Simulation summary

When Pd_i in orthorhombic Sb2S3 is calculated with DD-RSH-CAM (remark: a lower state may be missing; less sure for a partly filled d or f shell; this method missed its lab check), the (0/2−) defect level above the top of the valence band is 1.25 eV and the (0/2−) defect level below the bottom of the conduction band is 0.57 eV.
When Al,Ta-codoped polar orthorhombic HfO2 (Pca2₁) with 6.25% Al and 6.25% Ta on the cation sites ((001) film at 0% biaxial strain, one quasi-random Hf28Al2Ta2O64 cell, uniform polarization reversal through the tetragonal structure) is calculated with r2SCAN+rVV10 (remark: not checked against measurements; the tetragonal structure is distorted), the ferroelectric switching barrier is 56.0 meV per formula unit, the energy of the polarization-reversed state with respect to the starting state, for a fixed dopant arrangement is 2.3 meV per formula unit and the Ps along c (ΔP/2) is 49.1 μC/cm2.
We ran RPBE on a single Bi adatom on Rh(100) (remark: the same calculation in r2SCAN+rVV10 missed its lab check on barriers) and found that its lowest hopping diffusion barrier is 0.789 eV.
When one impact of a neutral 50 eV Ar atom on Si(100)-(2×1), with one F on each dimer atom (incident at 75° from the normal, on a line that passes 0.63 Å from F 1.5 Å above the top and 1.83 Å from F 1.5 Å above the top, slab at 0 K) is calculated with r2SCAN molecular dynamics (remark: one trajectory, not a mean), the largest depth attained by Ar along the inward normal from the uppermost host atom (negative above it) is -2.50 Å, the distance of closest approach between the projectile and any F atom is 1.41 Å, the distance of closest approach between the projectile and any Si atom is 2.69 Å, the maximum recoil energy of any Si target atom is 9.49 eV and the maximum recoil energy of any F target atom is 20.49 eV.